First-principles data

DFT-HSE06 predicts that InAl₅P₂BiAs₃ (space group P1, #1) (remark: doubtful: it includes the strain energy of another functional's geometry) has an E_mix (ref. InAl₅P₂Bi₄ and InAl₅P₂As₄, both Cm) of 10.89 meV per atom.